PW91+SOC run on rock-salt RbBr, under 1 GPa finished: hole mass (harmonic mean over directions) = 1.266 m_e
revPBE run on monoclinic TaNb3O8 (space group C2/m), uniaxial strain ∥ [100]: +2%, transverse dimensions constant finished: density of states within about 0.4 eV of the Fermi level = 0.465 states/eV per atom
PET-OMat-S (machine-learned potential) run on monoclinic NiCu4Al5 (space group C2/m) finished: formation energy = -0.30 eV/atom
PBE+rVV10L run on tetragonal Ba2TaZrO6 (space group P4/mmm), under 7.5 GPa finished: density of states within about 0.2 eV of the Fermi level = 0.184 states/eV per atom
DFT (PBEsol) run on Al5P4As (space group R3m) finished: computed smallest direct gap = 2.223 eV
SCAN run on orthorhombic KBiHf2O6 (space group Pmm2), uniaxial strain ε = +3% along [010] finished: volume = 14.0 Å³/atom
r2SCAN meta-GGA run on Heusler YAu2In finished: formation energy = -0.79 eV/atom
PBE0@PBE run on tetragonal SrSnBr4 (space group P4/nmm), under 3 GPa finished: computed band gap = 3.89 eV
PET-OMat-S (machine-learned potential) run on rhombohedral RuBi2FeO6 (space group R3) finished: shear modulus (Hill average) = 33.32 GPa, Young's modulus (Hill average) = 90.31 GPa, elastic constant C11 = 187.9 GPa, elastic constant C12 = 127.6 GPa, elastic constant C13 = 71.15 GPa, elastic constant C33 = 103.7 GPa
r2SCAN meta-GGA run on HfGeTi2O8 (space group P2) finished: volume = 11.8 Å³/atom
DFT (PBEsol) run on rock-salt SrSe, biaxial ε∥ = +3%, (001) plane (remark: doubtful) finished: mean electron effective mass = 0.40 m_e
GLLB-SC run on YScInN3 (space group C2/m), at 16 GPa finished: hole mass (harmonic mean over directions) = 0.619 m_e
DFT (PBEsol) run on Mo4InSe8 (space group F-43m) finished: density = 6.950 g/cm³, mean distance to the nearest neighbour = 2.491 Å, lattice constant a = 10.26 Å, mean distance from the In site to its 4 nearest neighbours = 2.531 Å
GW (G0W0 from PBE) run on tetragonal GeSi5 (space group I-4m2) finished: computed smallest direct gap = 1.104 eV
DFT (PBE) run on MoTa2 (space group P-3m1) finished: volume = 17.4 Å³/atom
r2SCAN meta-GGA run on tetragonal Mg4CBr4 (space group I4/mmm), under 3 GPa finished: mean electron effective mass = 0.18 m_e
r2SCAN meta-GGA run on tetragonal KLaZr2O6 (space group P4/mmm) (remark: doubtful) finished: hole mass (harmonic mean over directions) = 1.607 m_e
PET-OMAD-S (machine-learned potential) run on cubic MgAl2 (space group Fd-3m) finished: shear modulus (Hill average) = 15.56 GPa, Young's modulus (Hill average) = 43.16 GPa, elastic constant C11 = 79.08 GPa, elastic constant C12 = 56.28 GPa, elastic constant C44 = 19.16 GPa, Poisson's ratio (Hill average) = 0.387
DFT (PBE) run on orthorhombic Hf3SiO8 (space group Cmmm), ordered Pmmm structure finished: volume = 11.5 Å³/atom
DFT-LDA run on tetragonal Ti2CN (space group P4/mmm) finished: volume = 9.4 Å³/atom
DFT (PBE) run on orthorhombic Sr2HfTiO6 (space group Pmm2), biaxial ε∥ = -3%, (001) plane (remark: doubtful) finished: mean electron effective mass = 0.89 m_e
DFT (PBE) run on MoGa2B2 (space group Imm2) finished: formation energy = 0.16 eV/atom
DFT-LDA run on tetragonal Ga4AlSb5 (space group I-4m2) finished: computed smallest direct gap = 0.345 eV; vs measured: Al0.2Ga0.8Sb (alloy, F-43m): band gap 0.94 eV (300 K, cast ingot, p-type 8.6e17 to 2.8e18 cm-3, optical)
DFT (PBEsol) run on orthorhombic Ni3AgMg4 (space group Cmmm) finished: volume = 14.6 Å³/atom